Simulation summary

Within GGA-PBEsol, Cd3In2O6 (R3m) is found to have a volume of 15.0 Å³ per atom. Within rVV10, GeS (Pnma) (on the lattice of GeSe) is found to have a shear modulus (Hill average) of 10.19 GPa, a Young's modulus (Hill average) of 24.05 GPa and a Poisson's ratio (Hill average) of 0.180. WMoO6 (P4/nmm) was studied in GGA-PBEsol, where its energy of formation equals -2.10 eV per atom. LuTa3O9 (P21/m) (-2.25% biaxial strain in the (100) plane, other dimensions held) was studied in r2SCAN meta-GGA, where its mean distance to the nearest neighbour equals 1.945 Å, its shortest distance from Lu to its first shell of neighbours equals 2.250 Å and its longest distance from Lu to its first shell of neighbours equals 2.472 Å. ScBiFe2O6 (R3) (spins alternating (0001) planes) was studied in vdW-DF-cx, where its net moment equals 0.00 μB per atom. PdInAl (F-43m) was studied in GGA-PBE, where its volume equals 20.1 Å³ per atom. Within revPBE, antiperovskite Sc3AlC (Pm-3m) (remark: doubtful) is found to have a density of states within about 0.2 eV of the Fermi level of 0.196 states/eV per atom. CdZnO2 (P-4m2) was studied in SevenNet-l3i5 (machine-learned potential), where its energy of formation equals -1.19 eV per atom. HfZrTi2O8 (C222) (-0.8% uniaxial strain along [001]) was studied in GGA-PBEsol, where its energy relative to the unstrained cell equals 0.369 meV/atom and its uniaxial stress, positive in tension equals -1.103 GPa. D1a WNi4 was studied in r2SCAN meta-GGA, where its calculated band gap equals 0.00 eV. Within PET-MAD-S 1.6 (machine-learned potential), GeSi3O8 (C2) (+4.5% biaxial strain in the (001) plane) is found to have a volume of 15.8 Å³ per atom. Within MACE-MPA-0 (machine-learned potential), YLuTa2O8 (C2) is found to have an energy of formation of -3.44 eV per atom.